Computed values

In3P2As in Pmm2 by HSE06 -> calculated widest gap near the Fermi level 1.028 eV, calculated gap between filled and empty levels 1.028 eV